DFT results

Al(C2H5)3Cl* + Ti(CH3)Cl2* → Al(C2H5)2Cl* + Ti(C2H5)(CH3)Cl2* step on the (110) surface of Al3Ti with Al termination / rev-vdW-DF2 (remark: this method puts whole depositions too far uphill) / reaction energy for separately adsorbed reactants and products -0.60 eV
H-transfer step from adsorbed CH3N(CH)CH3 to the Ru(0001) surface, CH3N(CH)CH3* → CH3N(C)CH3* + H* / optB88-vdW//rev-vdW-DF2 (remark: not checked against measurements) / reaction energy for separately adsorbed reactants and products -0.58 eV
clean Mo(110) surface, reaction MoCl5 → MoCl4* + Cl* at a full inhibitor layer of benzenethiol (bound by PhSH → C6H5* + S* + ½ H2; 2.0 per nm²), slab cell with a surface area of 1.54 nm² / optB88-vdW//r2SCAN+rVV10 (remark: not checked against measurements; other bonds change too; the inhibitors move aside, over an unknown barrier) / reaction energy from the separated reactants to the adsorbed products -3.77 eV
clean W(110) surface, reaction Zr(NMe2)4 → C8H23N4Zr* + H* (by C-H scission; Zr(NMe2)4 = tetrakis(dimethylamido)zirconium) at a full inhibitor layer of acetic acid (bound by AcOH → C2H3O2* + ½ H2; 7.4 per nm²), less one molecule per cell,, slab cell with a surface area of 1.48 nm² / optB88-vdW//r2SCAN+rVV10 (remark: not checked against measurements; a product has no bond to the surface, and might desorb) / reaction energy from the separated reactants to the adsorbed products 0.47 eV
a-SiO2 with an OH site density of 4.1 sites/nm², reaction [C7H17NO2Si]H* + Ru(EtCp)2 → [C7H17NO2Si]Ru(EtCp)* + EtCpH (Ru(EtCp)2 = bis(ethylcyclopentadienyl)ruthenium) at a full inhibitor layer of (3-aminopropyl)triethoxysilane (bound by APTES + H* → SiC7H18NO2* + C2H6O; 1.4 per nm²), slab cell with a surface area of 1.45 nm² / ωB97M-V//r2SCAN+rVV10 (remark: not checked against measurements; one patch of a glass that a learned potential made; the separated products may be too high; the slab has a lower form) / overall reaction energy, separated reactants to separated products 2.68 eV
a-Al2O3 with an OH site density of 7.2 sites/nm², reaction [C2H5O]* + Mo(cht)(CO)3 → [C2H5O]Mo(cht)(CO)2* + CO (Mo(cht)(CO)3 = tricarbonyl(cycloheptatriene)molybdenum) at a full inhibitor layer of ethanol (bound by EtOH + OH* → C2H5O* + H2O; 5.4 per nm²), slab cell with a surface area of 1.11 nm² / optB88-vdW//r2SCAN+rVV10 (remark: not checked against measurements; one patch of a glass that a learned potential made; the separated products may be too high; the slab has a lower form) / overall reaction energy, separated reactants to separated products 1.31 eV
the reaction H2* → 2 H* on Ir(111) precovered with 2.5 (EtCp) per nm², 1.61 nm² cell / r2SCAN+rVV10//rev-vdW-DF2 (remark: not checked against measurements; it may split as it lands) / reaction energy for separately adsorbed reactants and products -1.03 eV
dissociation of adsorbed CHNH into adsorbed HCN and H on the Al/Ni-terminated NiAl(110) surface / optB88-vdW//rev-vdW-DF2 (remark: not checked against measurements) / reaction energy for separately adsorbed reactants and products 0.22 eV
the reaction Si2H6* → 2 SiH3* on Rh(111) precovered with 4.0 Cl per nm², 1.01 nm² cell / rev-vdW-DF2 (remark: not checked against measurements; it may split as it lands; an adsorbed state may be short-lived) / reaction energy for separately adsorbed reactants and products -3.34 eV
*Mo(NH3)F3 → *Mo(NH2)(HF)F2 on β-Mo2N(001) (Mo/N termination) / optB88-vdW//rev-vdW-DF2 (remark: this method puts whole depositions too far uphill) / reaction energy for separately adsorbed reactants and products 0.97 eV
the reaction AlH3* → AlH2* + H* on Al/Sc-terminated Al3Sc(111) / optB88-vdW//rev-vdW-DF2 (remark: this method puts whole depositions too far uphill) / reaction energy for separately adsorbed reactants and products -0.39 eV
dissociation of adsorbed SiHF3 into adsorbed SiF3 and H on the Ni/Si-terminated NiSi(111) surface / r2SCAN+rVV10//rev-vdW-DF2 (remark: not checked against measurements) / reaction energy for separately adsorbed reactants and products -1.34 eV
BOC(CF3)(CHC(CF3)(O))* dissociation to B* + hfac* on the (111) facet of copper, hfac: hexafluoroacetylacetonate / rev-vdW-DF2 (remark: not checked against measurements) / reaction energy for separately adsorbed reactants and products 1.70 eV
reaction Ti(NH2)I* + H* → Ti(NH2)* + HI* on the N/Ti-terminated TiN(100) surface / r2SCAN+rVV10//rev-vdW-DF2 (remark: this method puts whole depositions too far uphill) / reaction energy for separately adsorbed reactants and products 2.92 eV
dissociation step AlH2(N(CH3)3)(ad) → AlH2(ad) + N(CH3)3(ad) on the Al-terminated Al3Ta(110) slab / optB88-vdW//rev-vdW-DF2 (remark: this method puts whole depositions too far uphill) / reaction energy for separately adsorbed reactants and products 0.10 eV
β-Si3N4(0001) with mixed NH2 (6.0 per nm²) and NH (6.0 per nm²) termination, reaction N-H* + Si2Cl6 → N-SiCl3* + SiHCl3 (first ligand exchange; SiCl3 = trichlorosilyl), lateral cell area of 1.50 nm² / r2SCAN+rVV10 (remark: not checked against measurements) / reaction energy ΔE, separated reactants → separated products -1.21 eV / energy of the adsorbed products relative to the separated reactants, before desorption -1.72 eV / energy required to desorb the gaseous product 0.51 eV
*SiHF3 → *SiHF2 + *F on NbSi2(10-12) (Si-terminated) / RPBE//rev-vdW-DF2 (remark: not checked against measurements) / reaction energy for separately adsorbed reactants and products 0.16 eV
amorphous MoO3 with 4.1 OH per nm² (a model of molybdenum's native oxide), reaction SiMe2(NMe2)2 → SiC6H18N2(H)* (in which the surface's O-H bond parts, with what it took from the surface in brackets; SiMe2(NMe2)2 = bis(dimethylamino)dimethylsilane), 1.46 nm² cell / optB88-vdW//r2SCAN+rVV10 (remark: not checked against measurements; one patch of a glass that a learned potential made) / reaction energy from the separated reactants to the adsorbed products -1.83 eV
SiHCH3* → CH3* + SiH* on the Si-terminated C49-TiSi2(021) surface (a < c < b) / optB88-vdW//rev-vdW-DF2 (remark: not checked against measurements) / reaction energy for separately adsorbed reactants and products -0.36 eV
reaction Ru(Me-amd)2* + H* → Ru(Me-amd)* + HMe-amd* on Al-terminated RuAl(100), HMe-amd: N,N'-dimethylacetamidine, Me-amd: N,N'-dimethylacetamidinate / optB88-vdW//rev-vdW-DF2 (remark: this method puts whole depositions too far uphill) / reaction energy for separately adsorbed reactants and products 0.60 eV
*SiH3Br → *SiH2Br + *H on TaSi2(10-12) (Si-terminated) / r2SCAN+rVV10//rev-vdW-DF2 (remark: not checked against measurements) / reaction energy for separately adsorbed reactants and products -1.25 eV
hydroxylated monoclinic ZrO2(-111) with 4.5 bridging OH nm⁻², reaction [C6H5N]H* + HfCl4 → [C6H5N]HfCl3* + HCl at a full inhibitor layer of aniline (bound by aniline + OH* → C6H6N* + H2O; 2.3 per nm²), less one molecule per cell,, slab cell with a surface area of 1.33 nm² / optB88-vdW//r2SCAN+rVV10 (remark: not checked against measurements) / overall reaction energy, separated reactants to separated products -1.24 eV
H-covered Si(001)-2×1, with one Sn atom as the first atom's partner in its dimer, reaction H* + H* → H2(g) (recombinative desorption) at neighbouring atoms of two dimers in one row (Si-H and Si-H), 2.36 nm² cell / RPBE//r2SCAN+rVV10 (remark: not checked against measurements) / ΔE to the non-interacting products (reaction energy) 2.09 eV / ΔE_r to the adsorbed product state, prior to desorption 2.11 eV / energy required to desorb the gaseous product -0.02 eV
surface step RhF5* + AlH3F* → RhHF5* + AlH2F* on the Al/Rh-terminated (110) face of RhAl / RPBE//rev-vdW-DF2 (remark: this method puts whole depositions too far uphill; the surface itself rearranges) / reaction energy for separately adsorbed reactants and products 1.36 eV